First-principles data

SrAl2TiO6 in P4/mmm, no. 123 | PBEsol | energy of formation -2.75 eV per atom
ordered Ba0.5Sr0.5FCl in R-3m, no. 166 | PET-MAD-S 1.6 (machine-learned potential) | energy of formation -3.35 eV per atom